- one Fe atom on free-standing monolayer 1H-WS2 with O in place of one S of the upper face, at the transition state for passing through: r²SCAN+rVV10 d$_{min}$(Fe–S) 2.36 Å, sheet distortion energy (E$_{dist}$) 4.53 eV